Computed values

With r²SCAN, we obtain for Ag at the Pt position in AlMo$_{5}$PtRu [Pmm2, #25] (1/4 substitution) a DOS within ~0.4 eV of E$_{F}$ of 0.580 states/eV per atom.

With r²SCAN, we obtain for Mo at the Pt position in L10 CoPt (1/16 substitution) (remark: doubtful) a DOS within ~0.4 eV of E$_{F}$ of 0.891 states/eV per atom, a spin polarisation in the vicinity of the Fermi level of -54.28 %, a net μ$_{spin}$ per cell of 35.93 μ_B and a largest local magnetic moment (spin contribution) of 2.143 μ_B.

Calculations on Sb at the Se position in MoNbS$_{3}$Se [P1, #1] (1/6 substitution) with r2SCAN+D3(BJ) yield a DOS within ~0.4 eV of E$_{F}$ of 0.411 states/eV per atom.

Calculations on Hf4TaSSe9 [P1] with optB88-vdW yield a DOS within ~0.4 eV of E$_{F}$ of 0.267 states/eV per atom.

Calculations on Ag$_{2}$Au$_{2}$Ti$_{5}$Zr$_{3}$ [Imm2, #44] with r²SCAN yield a DOS within ~0.4 eV of E$_{F}$ of 0.709 states/eV per atom and an enthalpy of mixing ΔH$_{mix}$ from the P4/mmm end members Zr$_{4}$AuAg and Ti$_{4}$AuAg of 29.7 meV per atom.

Calculations on a neutral Sc-on-In antisite in ScIrCoIn [F-43m] (32-atom cell) with GGA-PBEsol (remark: doubtful) yield a DOS within ~0.4 eV of E$_{F}$ of 0.448 states/eV per atom.

Calculations on a neutral missing Al atom (10-fold site) in Al$_{5}$Pd [I4/mcm, #140] (simulation box of 48 atoms) with DFT-LDA yield a DOS within ~0.4 eV of E$_{F}$ of 0.306 states/eV per atom.

Calculations on a neutral Ni-on-Al antisite (site 3 of 3) in Sc2NiAl8 [P4/mmm] (44-atom cell) with r²SCAN yield a DOS within ~0.4 eV of E$_{F}$ of 0.305 states/eV per atom.